Computed values

We ran r²SCAN with HSE06 band edges on manganese at an interstitial site in gallium nitride (GaN) (remark: a lower state may be missing) and found that its zero phonon line (hole capture at charge +1) is 2.41 eV, its relaxation energy (hole capture at charge +1) is 1.19 eV, its mean phonon energy (hole capture at charge +1) is 40 meV, its lower bound on the Huang Rhys factor (hole capture at charge +1) is 30.0, its classical barrier to nonradiative capture (hole capture at charge +1) is 0.31 eV and its emission width at 300 K (hole capture at charge +1) is 0.64 eV.
We ran ωB97M-V//r²SCAN+rVV10 on MgCp2 adsorbed on β-Si3N4(0001) with 6.0 NH2 and 6.0 NH per nm² (coverage 0.67 per nm², intact) (remark: not checked against measurements; partly dissociated, with a bond stretched by over 18%) and found that its adsorption energy (negative if bound) is -0.81 eV.
When the aqueous cleavage of the Si-N bond of Si(NH2)3-N(SiH3)2 (a cluster model of silicon nitride) by water (helped by NH4⁺) (3 further explicit waters, etchant at 1 mol/L, associative path) is calculated with ωB97M-V/C-PCM//B3LYP-D4 (remark: this method missed its lab check; the change with temperature is unreliable; probably overstates the barrier, as another protonated group would leave first; another path, with a much lower barrier, may be taken instead; ωB97M-V's Si-N barriers are far below those from measured etch rates), the log10 of the Eyring rate per bond in s⁻¹ (80 °C, 1 mol/L of etchant) is 0.0.
When the Os-Sn compound Os₃Sn₇ (Im3̄m, no. 229) (r2SCAN structure) is calculated with GGA-PBEsol, the product ρλ of resistivity and mean free path (constant mean free path) is 23.8 ×10⁻¹⁶ Ω m².
When an O atom (neighbours In at 2.10 Å (which has 5 O), In at 2.16 Å (4 O), In at 2.26 Å (6 O), In at 2.45 Å (6 O); 2.27 Å from the defect) at an O vacancy (charge +2; the missing O was bonded to 3 In; nearest metals In at 2.1 Å, In at 2.2 Å, In at 2.3 Å, In at 3.2 Å and In at 3.3 Å) in amorphous In-Ga-Zn oxide (In:Ga:Zn = 3:1:1) (1 eV broadening, energy scale calibrated to ZnO's measured peak) is calculated with r²SCAN with half a core hole (remark: such values missed their lab check; a learned potential made the glass), the onset of the O K-edge absorption (where the cross-section reaches 0.25 Mb) is 530.54 eV, the centroid of the O K-edge absorption (over 528 to 548 eV) is 538.20 eV, the peak energy of the O K-edge absorption (1st of 3 peaks) is 532.9 eV, the peak energy of the O K-edge absorption (2nd of 3 peaks) is 538.3 eV and the peak energy of the O K-edge absorption (3rd of 3 peaks) is 541.1 eV.
We ran r²SCAN + Landauer transport on interstitial N at the Σ11 (113)[1-10] symmetric tilt grain boundary in L12 Al3Sc (1.81 solute atoms per nm²) (remark: this method missed its lab check on pure metals' clean boundaries; may not be converged) and found that its specific resistance added to the clean boundary's is -0.020 fΩ m², its specific resistance is 1.72 fΩ m², its mean electron reflection probability is 49.6 % and its Landauer conductance per area is 0.2885 ×10¹⁵ S/m².
We ran PBEsol on HSE06 geometries on Sn on Si's site next to interstitial Fe in diamond cubic Si (Fd-3m) (charge +1, spin 3/2, about C2v symmetry, nucleus: Sn with 4 Si at 2.53 to 2.61 Å and 1 Fe at 2.76 Å, part of the defect, 2.76 Å from the atom with the most spin) (remark: the isotropic part lacks core polarization) and found that its isotropic ¹¹⁹Sn hyperfine coupling a is -12.1 MHz and its axial ¹¹⁹Sn hyperfine coupling b (A∥ = a + 2b) is -27.1 MHz.
When the La-Pd-Ga compound LaPd₂Ga₃ (P6/mmm, no. 191) (r2SCAN structure) is calculated with r²SCAN, the ballistic conductance per area (across the (0001) plane) is 0.430 ×10¹⁵ S/m², the ballistic conductance per area (across the (10-10) plane) is 0.633 ×10¹⁵ S/m², the ballistic conductance per area (across the (11-20) plane) is 0.652 ×10¹⁵ S/m² and the ballistic conductance per area (across the (10-11) plane) is 0.598 ×10¹⁵ S/m².
When a tin–vacancy defect pair (Sn_Si–V_O) in alpha-quartz SiO₂ (P3₂21, no. 154) (charge 0, atom: Sn with 3 O at 1.95 to 1.97 Å and 1 Si at 2.59 Å, part of the defect) is calculated with HSE06 ΔSCF on r²SCAN geometries (remark: such values missed their lab check, which had only other elements), the core-level Sn 3d binding-energy shift (relative to Sn on Si's site at charge 0) is -0.70 eV.
When the asymmetric 43.2° grain boundary (5 -8 4)/(-10 -2 1) (Σ35) in CsCl-type IrAl is calculated with LAK + Landauer transport (remark: the same calculation in r2SCAN missed its lab check on pure metals' clean boundaries; a form of nearly equal energy has another resistance; may not be converged), the specific resistance is 8.88 fΩ m², the mean electron reflection probability (incident from the (5 -8 4) grain) is 71.6 %, the mean electron reflection probability (incident from the (-10 -2 1) grain) is 71.8 % and the Landauer conductance per area is 0.08073 ×10¹⁵ S/m².
We ran r²SCAN+rVV10 on the reaction Si-CH3 + H2 → Si-H + CH4 of one molecule with one Si-CH3 bond in hydrogenated amorphous SiCN with 39 atomic percent hydrogen (simulated as Si₃₆N₂₂C₂₈H₅₄) (at one 1.85 Å bond picked for a low product, with the attacked Si bonded to 2 N and 2 C, and the leaving C to 3 H and 1 Si at angles of 108°, 110° and 114° to the bond) (remark: the glass is a bond-switching model) and found that its zero-point correction to the energy of the molecule beside the bond before it reacts (relative to the free gas and the empty glass) is 0.06 eV and its zero-point correction to the reaction energy (from the free gas and the empty glass, with the by-product removed to the gas) is 0.15 eV.
We ran r²SCAN-D4//PBE0-D3(BJ) on the gas-phase reaction WPhF5 → WF5 + Ph (remark: not checked against measurements) and found that its bond dissociation enthalpy at 298 K is 252.3 kJ/mol.